When F on O's site in HfZrO4 in Pc (polar orthorhombic phase, Hf and Zr in alternate (001) planes, charge 0, spin 1/2, on the O site with 1 Hf and 2 Zr at a mean 2.11 Å, about C1 symmetry, nucleus: Zr with 6 O at 2.11 to 2.39 Å and 1 F at 2.20 Å, with the most spin) is calculated with r2SCAN on HSE06 geometries (remark: hardly checked against measurements for such a metal; much of the isotropic part may be the PAW potential's error; the isotropic part is numerically unsure by about 3 MHz; the orbital term is left out, and may be large; the isotropic part lacks core polarization; in a test radical the isotropic part was over 25% off the all-electron value), the isotropic ⁹¹Zr hyperfine coupling a is 74.6 MHz.